r²SCAN predicts that KBaTi4Si8O24 in C2/m has a density of 3.51 g/cm³, an energy above competing phases of 67 meV/atom, a cohesive energy of 6.37 eV/atom and a states at Fermi level of 0.18 per eV per atom.
r2SCAN+rVV10 gives orthorhombic K<sub>2</sub>S<sub>3</sub>SbSe<sub>2</sub>V in Ama2 a density of 3.22 g/cm³, an energy above competing phases of 45 meV/atom and a cohesive energy of 3.66 eV/atom.
GGA-PBEsol predicts that TaNi2 in I4/mmm has a density of 12.93 g/cm³, an energy above competing phases of 10 meV/atom and a states at Fermi level of 0.43 per eV per atom.
r²SCAN gives K7SrAl8O15N in P-1 a density of 3.03 g/cm³, an energy above competing phases of 34 meV/atom and a cohesive energy of 5.33 eV/atom.
r²SCAN predicts that orthorhombic Ge<sub>2</sub>Pd<sub>3</sub>Sn in Pnma has a density of 9.36 g/cm³, an energy above competing phases of 8 meV/atom, a cohesive energy of 4.31 eV/atom and a states at Fermi level of 0.25 per eV per atom.
r2SCAN+rVV10 gives triclinic C<sub>6</sub>H<sub>12</sub>P<sub>6</sub>O<sub>2</sub>N<sub>8</sub>Cl<sub>6</sub> in P-1 a density of 2.04 g/cm³, an energy above competing phases of 159 meV/atom and a cohesive energy of 4.19 eV/atom.
r2SCAN+D4 gives ikunolite (Bi<sub>4</sub>S<sub>3</sub>) a density of 7.66 g/cm³, an energy above competing phases of 41 meV/atom and a states at Fermi level of 0.12 per eV per atom. In the lab, it shows a density of 7.97 g/cm³ (ikunolite).
r²SCAN predicts that Zn2Al2Se5 in P21 has a density of 4.44 g/cm³, an energy above competing phases of 27 meV/atom and a cohesive energy of 3.46 eV/atom.
r²SCAN gives K2GeF6 in P-3m1 a density of 3.50 g/cm³, an energy above competing phases of -67 meV/atom and a cohesive energy of 4.21 eV/atom. When it is measured, the density is 3.32 g/cm³.
r²SCAN predicts that trigonal O<sub>12</sub>Sm<sub>2</sub>Te<sub>3</sub> in P-3m1 has a density of 5.26 g/cm³ and an energy above competing phases of 33 meV/atom.
revTPSS predicts that rhombohedral CuPdY<sub>3</sub> in R3 has a density of 6.11 g/cm³ and a states at Fermi level of 1.31 per eV per atom.
r²SCAN gives triclinic As<sub>3</sub>Pt<sub>10</sub>Te<sub>17</sub> in P1 a density of 9.63 g/cm³, an energy above competing phases of 51 meV/atom, a cohesive energy of 3.87 eV/atom and a states at Fermi level of 0.22 per eV per atom.
r²SCAN gives rhombohedral rubidium hexafluoroantimonate (RbSbF<sub>6</sub>) in R-3 a density of 4.14 g/cm³, an energy above competing phases of -272 meV/atom and a cohesive energy of 3.86 eV/atom.
r2SCAN+U gives orthorhombic AlCuMn<sub>2</sub>O<sub>6</sub> in Ibca a density of 5.05 g/cm³ and an energy above competing phases of 39 meV/atom.
r2SCAN+rVV10 predicts that monoclinic GeLi<sub>3</sub>Se<sub>2</sub>Te in P2<sub>1</sub>/c has a density of 4.03 g/cm³ and a cohesive energy of 3.33 eV/atom.
r²SCAN predicts that Zr36BeAl17C18 in P-6m2 has a density of 5.27 g/cm³, a cohesive energy of 6.37 eV/atom and a states at Fermi level of 0.317 per eV per atom.
r²SCAN predicts that tetragonal Fe<sub>2</sub>GaIr<sub>4</sub>Li in I4<sub>1</sub>/amd has a density of 15.10 g/cm³, an energy above competing phases of 19 meV/atom, a cohesive energy of 5.58 eV/atom and a states at Fermi level of 0.31 per eV per atom.
r²SCAN gives cubic PbPt<sub>2</sub>Sn<sub>3</sub> in Pn-3m a density of 11.28 g/cm³, a cohesive energy of 4.36 eV/atom and a states at Fermi level of 0.315 per eV per atom.
r²SCAN gives rhombohedral C<sub>3</sub>O<sub>2</sub>Zr<sub>4</sub> in R-3m a density of 6.37 g/cm³, an energy above competing phases of 100 meV/atom, a cohesive energy of 7.51 eV/atom and a states at Fermi level of 0.09 per eV per atom.
r²SCAN gives Cd3O2S in Cc (no spin) a density of 5.91 g/cm³ and a cohesive energy of 2.99 eV/atom.
r2SCAN+rVV10 predicts that rhombohedral Mo<sub>3</sub>Re<sub>3</sub>Se<sub>2</sub>Te<sub>6</sub>Tl in R3 has a density of 8.96 g/cm³ and a cohesive energy of 4.65 eV/atom.
r²SCAN gives TiTaReAg in P4/nmm a density of 13.18 g/cm³, a cohesive energy of 5.86 eV/atom and a states at Fermi level of 0.772 per eV per atom.
r²SCAN predicts that trigonal N<sub>4</sub>Sn<sub>2</sub>Zr<sub>5</sub> in P-3m1 has a density of 7.19 g/cm³, an energy above competing phases of 122 meV/atom, a cohesive energy of 6.34 eV/atom and a states at Fermi level of 0.51 per eV per atom.
r²SCAN predicts that tetragonal samarium oxybromide (SmOBr) in P4/nmm has a density of 6.26 g/cm³ and an energy above competing phases of -128 meV/atom. In the lab, it shows a density of 6.616 g/cm³.